Computed values

r2SCAN ΔSCF on r2SCAN+rVV10 geometries run on amorphous HfO2 with a surface fluorine density of 6.7 nm⁻², surface Hf atom (bonded to 3 O and 4 F, and to N of the adsorbate; 2.7 Å below the adsorbate-free surface's top heavy atom) beside intact adsorbed aniline, coverage 0.84 per nm² (remark: its lab check passed, but had no case like this; one small patch, and a learned potential made the glass; the surface is metastable, as it has a lower form; its calibration, in a metal, may not carry over; less sure for a transition metal in a compound) finished: Hf 4f7/2 binding energy (referenced to the vacuum level of the adsorbate-free surface, calibrated to one measured line) = 22.65 eV